ωB97M-V//PBE0-D3(BJ) gives the gas-phase reaction SnMe3Et → SnMe2Et + Me a bond-breaking enthalpy at 298 K of 293.3 kJ/mol, a reaction Gibbs energy, Δ_rG, at T = 298 K and p = 1 bar of 247 kJ/mol, a reaction Gibbs energy, Δ_rG, at T = 500 K and p = 1 bar of 214 kJ/mol and a reaction Gibbs energy, Δ_rG, at T = 700 K and p = 1 bar of 181 kJ/mol. HSE06 on r2SCAN geometries predicts that an In atom (with a share of the trapped electrons; neighbours O at 2.07, 2.11 and 2.12 Å; nearest metal In at 2.77 Å; 1.46 Å from the defect) at an O vacancy (charge 0; the missing O was bonded to 3 In and 1 Zn; nearest metals In at 1.5 Å, In at 2.0 Å, Zn at 2.8 Å, In at 2.8 Å and In at 3.3 Å) in low-density a-InGaZnO4 (ρ = 5.24 g/cm³) (remark: such values missed their lab check, which had only other elements; a learned potential made the glass) has a ¹¹⁵In NQCC (C_Q) of 265 MHz and a η (EFG) of 0.30. hybrid DFT (HSE06) gives Ti2InN (#194) (r2SCAN structure) a (ρ₀λ)_a, constant mean free path of 19.0 ×10⁻¹⁶ Ω m², a (ρ₀λ)_c, constant mean free path of 13.9 ×10⁻¹⁶ Ω m² and a resistivity times electron mean free path (same λ for all states, from the directional mean of the conductivity) of 17.0 ×10⁻¹⁶ Ω m². r2SCAN on PBEsol geometries predicts that substitutional Ti on the Cu site at the 1/2⟨110⟩ 60° dislocation in copper (#225) (Burgers vector 1/2⟨110⟩, line along ⟨110⟩, glide plane (111), one defect per 7.6 Å of line) (remark: this method missed its lab check) has a binding energy to the dislocation (positive = attractive) of 0.21 eV. ωB97X-D3(BJ) predicts that gaseous AlCl3(NHMe2)⁺ (doublet, in loosely held pieces, cation of: trichloro(dimethylamine)aluminium) has a minimum internuclear distance r_min(Al–Cl) of 2.036 angstrom and an Al–N interatomic distance of 4.122 angstrom. r2SCAN-D4//ωB97X-D3(BJ) predicts that gaseous Ru(NMe2)2⁻ (quartet, anion of: bis(dimethylamido)ruthenium) (remark: a ground state's spin is unsure) has a change in electronic energy from quartet to doublet of 0.02 eV. ωB97X-D3(BJ) gives the reactant complex of the gas-phase ligand exchange NbBr5 + SiH3N(CH3)2 → Nb(N(CH3)2)Br4 + SiH3Br (singlet) a distance between the Si and Br atoms that become bonded in the reaction of 3.23 angstrom and a Mayer bond order of the Si–Br bond formed in the reaction of 0.07. PBE0-D3(BJ)/SMD//B3LYP-D4 gives In–O bond cleavage in InF2(H2O)-OIn(OH)2(H2O) (a cluster model of In2O3) by HF in aqueous solution (3 further explicit waters, etchant at 1 mol/L, a path on which the metal first binds the new group) (remark: this method missed its lab check; the metal has fewer neighbors than in many solids, so may react far more easily than its film; the metal may hold too few waters; ωB97M-V's barriers on metals are below measured ones; forms with a further bridge, which can be much lower, were left out) a Gibbs free energy barrier at 25 °C (largest rise from the reactants or any preceding minimum) of 42.8 kJ/mol and a log₁₀(k_TST/s⁻¹) per bond (25 °C, [etchant] = 1 M) of 5.3. transition-state theory on ωB97M-V//r2SCAN+rVV10 gives the reaction O-H* + HfCp(NMe2)3 → O-Hf(C5H5)(NMe2)2* + HNMe2 (HfCp(NMe2)3 = (cyclopentadienyl)tris(dimethylamido)hafnium) at a full inhibitor layer of butylphosphonic acid (bound by BuPO3H2 + OH* → PC4H10O3* + H2O; 3.3 per nm²) on a-HfO2 slab with 6.7 surface OH per nm² (1.19 nm² cell, gas at 10 Pa) (remark: not checked against measurements; from a constrained structure, not a true saddle; one patch of a glass that a learned potential made; the final products' energy is unknown; with estimated vibrations) a log10 of net reaction events per site per second at 150 °C, disregarding competing reactions of -52.1, a log10 of net reaction events per site per second at 250 °C, disregarding competing reactions of -43.5 and a log10 of net reaction events per site per second at 350 °C, disregarding competing reactions of -37.7. r2SCAN-D4/SMD//B3LYP-D4 predicts that the aqueous SiF3-OPO(OH)2 + OH⁻ reaction (Si–O cleavage, cluster model of phosphosilicate glass) (3 further explicit waters, etchant at 1 mol/L, an alternative to the lowest path found, associative path) (remark: this method missed its lab check) has a Gibbs free energy barrier at 25 °C (largest rise from the reactants or any preceding minimum) of 23.9 kJ/mol. r2SCAN-D4/SMD//B3LYP-D4 with 12 explicit outer waters gives the aqueous equilibrium [TiCl(OH)(H2O)4]²⁺ ⇌ [TiOCl(H2O)4]⁺ + H⁺ (remark: the same calculation in ωB97M-V/SMD missed its lab check; the method's mean absolute error on like measurements is 2.6 log units) an acid dissociation constant (pKa) at 25 °C of -1.9. transition-state theory on optB88-vdW//r2SCAN+rVV10 predicts that the reaction N-H* + HfI4 → N-HfI3* + HI at a full inhibitor layer of acetylacetone (enol) (bound by Hacac + NH2* → C5H7O2* + NH3; 3.4 per nm²), less one molecule per cell, on a-Si3N4 surface bearing 4.3 NH2 groups and 4.3 NH groups per nm² (1.16 nm² cell, gas at 10 Pa) (remark: not checked against measurements; from a constrained structure, not a true saddle; its edge-sharing tetrahedra may be unusually reactive; one patch of a glass that a learned potential made; the slab has a lower form; with estimated vibrations) has a log10 of the rate constant from the adsorbed state in s⁻¹ at 250 °C of -18.6.